We ran HSE06 on r2SCAN geometries on an O atom (bonded to 2 Ga and 2 Zn at 1.85 to 2.13 Å) in InGaZnO₄ (amorphous, quench rate = 3 K/ps) (defect-free, melt-quenched sample 5) (remark: such values missed their lab check; a learned potential made the glass) and found that its nuclear quadrupole coupling constant C_Q of ¹⁷O is -3.61 MHz.
We ran HSE06 on r2SCAN geometries on an O atom (bonded to 1 Ga and 3 Zn; 3.98 Å from the defect) at interstitial H (charge -1; as a hydroxyl; nearest metals Ga at 2.4 Å, Zn at 2.6 Å, In at 2.7 Å, In at 2.7 Å and Zn at 3.0 Å) in a-InGaZnO (In:Ga:Zn = 1:3:6) (remark: such values missed their lab check; a learned potential made the glass; metals trap two of the electrons, and in HSE06 such forms are almost never as stable as charge +1) and found that its nuclear quadrupole coupling constant C_Q of ¹⁷O is -2.34 MHz.
We ran HSE06 on r2SCAN geometries on an O atom (bonded to 1 In, 1 Ga and 2 Zn; 3.65 Å from the defect) at interstitial H (charge -1; as a hydroxyl; nearest metals Zn at 2.5 Å, Zn at 2.6 Å, Zn at 2.6 Å, In at 2.9 Å and In at 2.9 Å) in a-InGaZnO (In:Ga:Zn = 5:1:3) (remark: such values missed their lab check; a learned potential made the glass; metals trap two of the electrons, and in HSE06 such forms are almost never as stable as charge +1; includes a lasting rearrangement of the glass) and found that its nuclear quadrupole coupling constant C_Q of ¹⁷O is 3.82 MHz.
We ran r2SCAN with semicore states on an O atom (bonded to 1 In, 2 Ga and 1 Zn at 1.96 to 2.17 Å) in amorphous In-Ga-Zn oxide (In:Ga:Zn = 1:2:1) (defect-free, quenched sample 1) (remark: such values missed their lab check; a learned potential made the glass) and found that its nuclear quadrupole coupling constant C_Q of ¹⁷O is 1.74 MHz.
We ran LAK on r2SCAN geometries on an O atom (bonded to 4 In; 3.50 Å from the defect) at interstitial H (charge -1; as H on metal; nearest metals Ga at 1.8 Å, In at 2.0 Å, Zn at 2.4 Å, In at 2.5 Å and Ga at 2.8 Å) in a-InGaZnO (In:Ga:Zn = 3:2:1) (remark: such values missed their lab check; a learned potential made the glass; usually not the lowest form at this charge; includes a lasting rearrangement of the glass) and found that its nuclear quadrupole coupling constant C_Q of ¹⁷O is 2.62 MHz.
When an O atom (bonded to 3 In at 2.05 to 2.12 Å) in amorphous In-Zn oxide (In:Zn = 5:1) (defect-free, quenched sample 1) is calculated with LAK on r2SCAN geometries (remark: such values missed their lab check; a learned potential made the glass), the nuclear quadrupole coupling constant C_Q of ¹⁷O is 3.00 MHz.
We ran LAK on r2SCAN geometries on an O atom (bonded to 1 In, 1 Ga and 2 Zn; 3.89 Å from the defect) at an O vacancy (charge +2; the missing O was bonded to 1 In, 1 Ga and 2 Zn; nearest metals Zn at 2.4 Å, In at 2.5 Å, Zn at 2.7 Å, Zn at 2.9 Å and Ga at 3.0 Å) in amorphous In-Ga-Zn oxide (In:Ga:Zn = 1:1:2) (remark: such values missed their lab check; a learned potential made the glass; includes a lasting rearrangement of the glass) and found that its nuclear quadrupole coupling constant C_Q of ¹⁷O is -1.64 MHz.
We ran HSE06 on r2SCAN geometries on an O atom (bonded to 1 In and 3 Zn; 3.71 Å from the defect) at interstitial H (charge +1; as a hydroxyl; nearest metals Zn at 2.3 Å, Zn at 2.5 Å, Zn at 2.5 Å, In at 2.6 Å and Ga at 2.7 Å) in amorphous In-Ga-Zn oxide (In:Ga:Zn = 1:1:4) (remark: such values missed their lab check; a learned potential made the glass) and found that its nuclear quadrupole coupling constant C_Q of ¹⁷O is 3.15 MHz.
When an O atom (bonded to 1 In, 1 Ga and 1 Zn at 1.84 to 2.09 Å) in amorphous In-Ga-Zn oxide (In:Ga:Zn = 4:2:3) (defect-free, quenched sample 2) is calculated with DFT (r2SCAN) (remark: such values missed their lab check; a learned potential made the glass), the nuclear quadrupole coupling constant C_Q of ¹⁷O is 5.39 MHz and the electric-field-gradient (EFG) asymmetry η is 0.26.
When an O atom (bonded to 1 In and 2 Ga; 2.50 Å from the defect) at interstitial H (charge -1; as H on metal; nearest metals Ga at 1.8 Å, In at 2.0 Å, Ga at 2.8 Å, Ga at 3.0 Å and Ga at 3.2 Å) in a-InGaZnO (In:Ga:Zn = 2:3:1) is calculated with LAK on r2SCAN geometries (remark: such values missed their lab check; a learned potential made the glass; usually not the lowest form at this charge), the nuclear quadrupole coupling constant C_Q of ¹⁷O is 5.32 MHz.
We ran HSE06 on r2SCAN geometries on an O atom (bonded to 3 Ga and 1 Zn at 1.89 to 2.08 Å) in a-InGaZnO (In:Ga:Zn = 1:3:2) (defect-free, melt-quenched sample 3) (remark: such values missed their lab check; a learned potential made the glass) and found that its nuclear quadrupole coupling constant C_Q of ¹⁷O is 1.69 MHz.
We ran HSE06 on r2SCAN geometries on an O atom (bonded to 2 In and 1 Zn; 2.73 Å from the defect) at an O vacancy holding one H (charge +1; as H on metal; the missing O was bonded to 3 In and 1 Zn; nearest metals In at 2.0 Å, In at 2.2 Å, Zn at 2.3 Å, In at 2.4 Å and Zn at 3.2 Å) in a-InGaZnO (In:Ga:Zn = 4:1:1) (remark: such values missed their lab check; a learned potential made the glass) and found that its nuclear quadrupole coupling constant C_Q of ¹⁷O is 5.48 MHz.
When an O atom (bonded to 3 Ga; to 4 Ga without the defect; 2.26 Å from the defect) at an O vacancy holding two H (charge 0; as two H on metals; the missing O was bonded to 2 Ga and 2 Zn; nearest metals Zn at 1.8 Å, Ga at 2.0 Å, Ga at 2.1 Å, Zn at 2.3 Å and Ga at 3.3 Å) in a-Ga-Zn-O (cation ratio Ga:Zn = 5:1) is calculated with HSE06 on r2SCAN geometries (remark: such values missed their lab check; a learned potential made the glass), the nuclear quadrupole coupling constant C_Q of ¹⁷O is 5.46 MHz.
When an O atom (bonded to 3 Ga; 3.06 Å from the defect) at interstitial H (charge -1; as H on metal; nearest metals Ga at 1.7 Å, In at 2.0 Å, Ga at 3.1 Å, Ga at 3.2 Å and Ga at 3.2 Å) in a-In-Ga-O (cation ratio In:Ga = 1:5) is calculated with DFT (r2SCAN) (remark: such values missed their lab check; a learned potential made the glass; usually not the lowest form at this charge; includes a lasting rearrangement of the glass; the sign means little, as η is near 1), the nuclear quadrupole coupling constant C_Q of ¹⁷O is 3.96 MHz and the electric-field-gradient (EFG) asymmetry η is 0.99.
When an O atom (neighbours In at 2.09 Å (which has 6 O), In at 2.14 Å (6 O), In at 2.23 Å (5 O); 2.82 Å from the defect) at interstitial H (charge -1; as H on metal; nearest metals Zn at 1.7 Å, In at 1.9 Å, Zn at 2.5 Å, Zn at 3.2 Å and In at 3.3 Å) in amorphous In-Zn oxide (In:Zn = 1:1) is calculated with DFT (r2SCAN) (remark: such values missed their lab check; a learned potential made the glass; usually not the lowest form at this charge), the nuclear quadrupole coupling constant C_Q of ¹⁷O is 4.19 MHz and the electric-field-gradient (EFG) asymmetry η is 0.23.
We ran LAK on r2SCAN geometries on an O atom (bonded to 4 In; 3.55 Å from the defect) at interstitial H (charge +1; as a hydroxyl; nearest metals Zn at 2.1 Å, Zn at 2.4 Å, In at 2.6 Å, In at 2.7 Å and Zn at 2.7 Å) in a-In-Zn-O (cation ratio In:Zn = 1:3) (remark: such values missed their lab check; a learned potential made the glass; includes a lasting rearrangement of the glass) and found that its nuclear quadrupole coupling constant C_Q of ¹⁷O is -2.10 MHz.
We ran DFT (r2SCAN) on an O atom (bonded to 3 In and 1 Zn; 3.98 Å from the defect) at interstitial H (charge +1; as a hydroxyl; nearest metals In at 2.4 Å, In at 2.8 Å, Zn at 2.8 Å, In at 2.8 Å and In at 2.9 Å) in amorphous In-Ga-Zn oxide (In:Ga:Zn = 3:1:1) (remark: such values missed their lab check; a learned potential made the glass) and found that its nuclear quadrupole coupling constant C_Q of ¹⁷O is 2.37 MHz and its electric-field-gradient (EFG) asymmetry η is 0.89.
When an O atom (bonded to 1 In and 3 Zn; 3.30 Å from the defect) at an O vacancy holding two H (charge 0; as two H on metals; the missing O was bonded to 1 In and 2 Zn; nearest metals Zn at 2.2 Å, In at 2.2 Å, Zn at 2.4 Å, In at 2.9 Å and Zn at 3.2 Å) in amorphous In-Ga-Zn oxide (In:Ga:Zn = 2:1:3) is calculated with HSE06 on r2SCAN geometries (remark: such values missed their lab check; a learned potential made the glass), the nuclear quadrupole coupling constant C_Q of ¹⁷O is 3.15 MHz.
When an O atom (bonded to 4 In; to 3 In and 1 Ga without the defect; 3.74 Å from the defect) at an O vacancy holding one H (charge -1; as H on metal; the missing O was bonded to 1 In, 1 Ga and 2 Zn; nearest metals Zn at 2.0 Å, In at 2.1 Å, Zn at 2.3 Å, Ga at 2.4 Å and Zn at 2.9 Å) in a-InGaZnO (In:Ga:Zn = 5:1:6) is calculated with HSE06 on r2SCAN geometries (remark: such values missed their lab check; a learned potential made the glass; it may ionize in a larger cell; metals trap two of the electrons, and in HSE06 such forms are almost never as stable as charge +1), the nuclear quadrupole coupling constant C_Q of ¹⁷O is -2.12 MHz.
When an O atom (bonded to 2 In and 2 Zn; 3.73 Å from the defect) at interstitial H (charge -1; as H on metal; nearest metals In at 1.8 Å, In at 2.1 Å, Zn at 2.6 Å, Ga at 3.1 Å and In at 3.2 Å) in amorphous In-Ga-Zn oxide (In:Ga:Zn = 3:1:2) is calculated with DFT (r2SCAN) (remark: such values missed their lab check; a learned potential made the glass; usually not the lowest form at this charge), the nuclear quadrupole coupling constant C_Q of ¹⁷O is 2.47 MHz and the electric-field-gradient (EFG) asymmetry η is 0.44.
We ran HSE06 on r2SCAN geometries on an O atom (bonded to 1 Ga and 3 Zn; 3.06 Å from the defect) at an O vacancy (charge +2; the missing O was bonded to 4 Zn; nearest metals Zn at 2.1 Å, Zn at 2.3 Å, Zn at 2.3 Å, Zn at 2.4 Å and Zn at 2.9 Å) in amorphous Ga-Zn oxide (Ga:Zn = 1:5) (remark: such values missed their lab check; a learned potential made the glass) and found that its nuclear quadrupole coupling constant C_Q of ¹⁷O is 3.91 MHz.